DFT results

Q: What does MS0 give for Li2RaSiSe4 [I-42m]?
A: The directional harmonic mean hole mass ⟨1/mh*⟩⁻¹ is 0.894 m0.

Q: What does PBEsol give for CaLa2SnO6 [R3]?
A: The directional harmonic mean hole mass ⟨1/mh*⟩⁻¹ is 1.476 m0, the polycrystalline shear modulus in the Voigt-Reuss-Hill approximation is 52.72 GPa, the aggregate Young's modulus Y (VRH) is 135.7 GPa, the C11 is 227.8 GPa and the C12 is 113.8 GPa.

Task: estimate the BLYP result for Cs2PbZn2Se4 [C2/m].
Answer: directional harmonic mean hole mass ⟨1/mh*⟩⁻¹ 1.063 m0

Q: What does mBJ give for In2GeTe [I-42d]?
A: The directional harmonic mean hole mass ⟨1/mh*⟩⁻¹ is 0.092 m0.

Task: estimate the PBEsol result for Ba3Ca4O7 [Immm].
Answer: directional harmonic mean hole mass ⟨1/mh*⟩⁻¹ 0.866 m0

Q: What does r²SCAN give for Ba4SeTe3 [Cmmm]?
A: The directional harmonic mean hole mass ⟨1/mh*⟩⁻¹ is 0.458 m0.

Task: estimate the r²SCAN result for Rb2Ag2TiSe4 [C222].
Answer: directional harmonic mean hole mass ⟨1/mh*⟩⁻¹ 0.728 m0

Task: estimate the r²SCAN result for CdMgSSe [Cm] (remark: doubtful).
Answer: directional harmonic mean hole mass ⟨1/mh*⟩⁻¹ 0.642 m0

Q: What does TASK give for gallium tantalate [Cmmm]?
A: The directional harmonic mean hole mass ⟨1/mh*⟩⁻¹ is 1.718 m0.

Q: What does r²SCAN give for manganese niobate [C2/m]?
A: The directional harmonic mean hole mass ⟨1/mh*⟩⁻¹ is 1.233 m0 and the maximum local spin moment is 4.312 μ_B.

Task: estimate the AM05 result for CsRbNa2S2 [P4mm].
Answer: directional harmonic mean hole mass ⟨1/mh*⟩⁻¹ 1.327 m0

Task: estimate the HISS+SOC result for K2GaBiO4 [P2/m] (remark: doubtful).
Answer: directional harmonic mean hole mass ⟨1/mh*⟩⁻¹ 0.956 m0

Q: What does r2SCAN+rVV10 give for Bi2Sb2STe5 [R3m]?
A: The directional harmonic mean hole mass ⟨1/mh*⟩⁻¹ is 0.301 m0.

Q: What does r²SCAN give for Cd2PbS2Te [Imm2]?
A: The directional harmonic mean hole mass ⟨1/mh*⟩⁻¹ is 0.819 m0.

Q: What does r2SCAN+D4 give for Cs4RbCuO2Te [P4/mmm] (remark: doubtful)?
A: The directional harmonic mean hole mass ⟨1/mh*⟩⁻¹ is 2.398 m0.

Task: estimate the HSE12s result for InGaSSe2 [Cc] (remark: doubtful).
Answer: directional harmonic mean hole mass ⟨1/mh*⟩⁻¹ 1.214 m0

Task: estimate the PBEsol result for CsBaGaCl6 [P312] (remark: doubtful).
Answer: directional harmonic mean hole mass ⟨1/mh*⟩⁻¹ 3.358 m0

Q: What does mBEEF give for CsB3S5 [P1] (remark: doubtful)?
A: The directional harmonic mean hole mass ⟨1/mh*⟩⁻¹ is 2.557 m0.

Q: What does PBEsol give for TlIn4I4Br [Immm] (remark: doubtful)?
A: The directional harmonic mean hole mass ⟨1/mh*⟩⁻¹ is 0.226 m0.

Task: estimate the TPSS result for Ag2PbSnS2Se2 [C2].
Answer: directional harmonic mean hole mass ⟨1/mh*⟩⁻¹ 0.522 m0

Q: What does PBEsol give for La4Se5S [Pm]?
A: The directional harmonic mean hole mass ⟨1/mh*⟩⁻¹ is 0.710 m0, the polycrystalline shear modulus in the Voigt-Reuss-Hill approximation is 26.45 GPa, the aggregate Young's modulus Y (VRH) is 69.07 GPa, the Poisson's ratio (Hill) is 0.306 and the polycrystalline longitudinal elastic wave velocity vl is 4.082 km/s.

Task: estimate the r2SCAN+D3(BJ) result for Cs2SnTeO6 [R3] (remark: doubtful).
Answer: directional harmonic mean hole mass ⟨1/mh*⟩⁻¹ 6.844 m0

Q: What does rVV10 give for Ca4O4BrCl3 [Cm]?
A: The directional harmonic mean hole mass ⟨1/mh*⟩⁻¹ is 2.399 m0, the frequency of the highest optical mode at Γ in the computed cell is 818.9 cm^-1 and the CaOCl–CaOBr mixing energy (C2/m endmembers as reference) is 1.177 meV/atom.

Task: estimate the r2SCAN+D3(BJ) result for SrGeAs2O8 [C2/m].
Answer: directional harmonic mean hole mass ⟨1/mh*⟩⁻¹ 2.020 m0

Q: What does PBEsol give for NaIn2GaBr4 [P2/m]?
A: The directional harmonic mean hole mass ⟨1/mh*⟩⁻¹ is 0.235 m0, the polycrystalline shear modulus in the Voigt-Reuss-Hill approximation is 7.71 GPa, the aggregate Young's modulus Y (VRH) is 20.67 GPa, the Poisson's ratio (Hill) is 0.340 and the polycrystalline longitudinal elastic wave velocity vl is 2.713 km/s.

Q: What does MGGAC give for SrMg5N2Sb2 [I4/mmm]?
A: The directional harmonic mean hole mass ⟨1/mh*⟩⁻¹ is 0.231 m0.

Task: estimate the r²SCAN result for CsK4H5 [C2/m].
Answer: directional harmonic mean hole mass ⟨1/mh*⟩⁻¹ 1.666 m0

Q: What does r²SCAN give for SnB2TiSe6 [R-3]?
A: The directional harmonic mean hole mass ⟨1/mh*⟩⁻¹ is 0.371 m0.

Task: estimate the rVV10 result for In2AlGaSSe3 [Cm].
Answer: directional harmonic mean hole mass ⟨1/mh*⟩⁻¹ 0.186 m0, polycrystalline shear modulus in the Voigt-Reuss-Hill approximation 16.02 GPa, aggregate Young's modulus Y (VRH) 40.78 GPa, frequency of the highest optical mode at Γ in the computed cell 354.1 cm^-1, In2Ga2SSe3–In2Al2SSe3 mixing energy (Cm endmembers as reference) -6.454 meV/atom and Poisson's ratio (Hill) 0.273

Q: What does HISS give for Ca3VO4 [P2/c] (remark: doubtful)?
A: The directional harmonic mean hole mass ⟨1/mh*⟩⁻¹ is 3.924 m0.

Q: What does r²SCAN give for GaAl4PAs4 [Imm2]?
A: The directional harmonic mean hole mass ⟨1/mh*⟩⁻¹ is 0.262 m0.

Q: What does LDA give for Cu2CdSiS2Te2 [Fmm2] (remark: doubtful: the gap is so narrow that the bands may be inverted)?
A: The directional harmonic mean hole mass ⟨1/mh*⟩⁻¹ is 0.429 m0.